Computed values

## magnesium metaborate (C2/c, no. 15), gap: HSE06, wavelength: 157, thickness: 500
r2SCAN with independent particles and HSE06's gap, at 157 nm results
real part of the refractive index at 157 nm (provided the direct gap exceeds the photon energy): 1.85
Δn at 157 nm (for hν < direct Eg): 0.036

## ordered Hg2AsBr0.5Cl0.5 (Pmma, no. 51)
r2SCAN+rVV10 results
heat of formation: -0.30 eV/atom

## AcCaBC2 (P2_1/m, no. 11)
r²SCAN results
ρ: 5.67 g/cc
atomisation energy per atom: 5.70 eV/atom

## CeAsN (P4/nmm)
r²SCAN results
heat of formation: -1.31 eV/atom